DFT results

rhombohedral Li2NbBiO6 (space group R3) (-1% biaxial strain parallel to (0001)) was studied in GGA-PBEsol, where its length of lattice vector a equals 5.292 Å, its unit-cell parameter c equals 14.35 Å, its theoretical density equals 5.895 g/cc, its avg. NN distance rNN equals 2.007 Å, its shortest Bi–neighbor distance in the first coordination shell equals 2.062 Å and its maximum distance from Bi to its first-shell neighbors equals 2.198 Å.